compound	symmetry	system	theory	remark	energy relative to the C2/m ordering with 38% unlike pairs [meV atom⁻¹]
Ti5Cr2N7	C2/m	C2/m order with 48% unlike pairs	revPBE	doubtful: it includes the strain energy of another functional's geometry	-6.793
Sc$_{5}$In$_{2}$N$_{7}$	C2/m, No. 12	C2/m order with 33% unlike pairs	PBE0	doubtful: it includes the strain energy of another functional's geometry	0.804